Calculated properties

vacant O site in low-density amorphous InGaZnO4 (mass density 5.53 g/cm³), model 4 (168 atoms/cell) by DFT (r2SCAN) (remark: a learned potential made the glass; not checked against measurements; corrected for the glass's own relaxation) -> long-range migration barrier from the lowest-energy site, charge state +2 1.30 eV